Si, (Al_Si–Al_Si) defect complex, net spin 0 μB at charge 0 and 1 μB at charge -1 by r²SCAN → total mass-weighted distortion ΔQ (0/-1) 1.20 amu^½ Å, maximum displacement of any atom between the q = 0 and q = -1 geometries 0.12 Å
V_N near the interfaces of Si3N4 on polar-terminated GaN, 2.2 Å into the amorphous Si3N4 from interface 2, the N face, (000-1), of GaN against Si3N4, at a site bonded to 3 Si by HSE (remark: one site in one model; a nearby site is lower; a lower state of another sort isn't counted; its rebonding leaves an atom further out short of a bond; not converged with the cell's size; this method missed its lab check; includes rebonding) → mass-weighted distortion ΔQ (+3/+1) 5.8 amu^½ Å
zinc-blende SiC, W_Si, net spin 0 μB at charge +2 and 1 μB at charge +1 by r²SCAN → total mass-weighted distortion ΔQ (+2/+1) 0.56 amu^½ Å, maximum displacement of any atom between the q = +2 and q = +1 geometries 0.04 Å
bixbyite In2O3 (space group Ia-3), N on O's site next to a vacancy of In, on the In site with 6 O neighbours at a mean 2.19 Å, net spin 1 μB at charge +1 and 2 μB at charge 0, in a metastable form at charge +1 by DD-r2SCAN (remark: one charge is never the lowest (negative U)) → total mass-weighted distortion ΔQ (+1/0) 4.37 amu^½ Å, maximum displacement of any atom between the q = +1 and q = 0 geometries 0.58 Å
zinc-blende BN, Si_B, net spin 0 μB at charge +1 and 1 μB at charge 0 by HSE (remark: one charge is never the lowest (negative U); depends on the cell's size) → total mass-weighted distortion ΔQ (+1/0) 0.32 amu^½ Å, maximum displacement of any atom between the q = +1 and q = 0 geometries 0.04 Å
alpha-quartz GeO2 (space group P3121), Mg on Ge's site, net spin 1 μB at charge -1 and 0 μB at charge -2 by r²SCAN → total mass-weighted distortion ΔQ (-1/-2) 3.09 amu^½ Å, maximum displacement of any atom between the q = -1 and q = -2 geometries 0.21 Å
indium gallium zinc oxide InGaZnO4 (space group P2/m), (Li_Zn–Li_Zn) defect complex, with its cations ordered, net spin 0 μB at charge 0 and 1 μB at charge -1, in a metastable form at charge -1 by r²SCAN (remark: less sure for a partly filled level; one charge would lose its carrier to a band) → total mass-weighted distortion ΔQ (0/-1) 6.64 amu^½ Å, maximum displacement of any atom between the q = 0 and q = -1 geometries 1.11 Å
interstitial H near the interface of amorphous SiO2 on monolayer MoS2, 0.4 Å into the monolayer MoS2 from interface 2, bonded to 1 O at charge +1, bonded to 1 S at charge -1 by HSE06+D3(BJ) (remark: one site in one model; this method missed its lab check; includes rebonding) → mass-weighted distortion ΔQ (+1/-1) 5.5 amu^½ Å